DFT results

In the lab, RhSi (P213) shows a = 4.685 Å (FeSi type). B20 RhSi in P213 was studied in PBE, where its lattice constant a equals 4.719 Å.

Within PBEsol, Pb3STe2 in I4/mmm, No. 139 is found to have a lattice constant a of 4.451 Å, a lattice constant c of 18.76 Å, a density of 8.123 g/cm³, a mean distance to the nearest neighbour of 3.036 Å and a shortest distance between two atoms of 2.917 Å.